Simulation summary

Calculations on AgSnGaF6 in No. 143 (+3% biaxial strain in the (0001) plane) with DFT-PBEsol yield a lowest optical phonon at the zone centre (negative if imaginary) of 65.32 cm⁻¹, a mean electronic relative permittivity of 3.160, a long-wavelength refractive index (mean over directions) of 1.778 and a birefringence (extraordinary less ordinary index) of -0.106.

With DFT (LDA), we obtain for Cu2GeSSe2 in Cmc21 (remark: doubtful: the gap is so narrow that the bands may be crossed or inverted) a calculated band gap of 0.11 eV.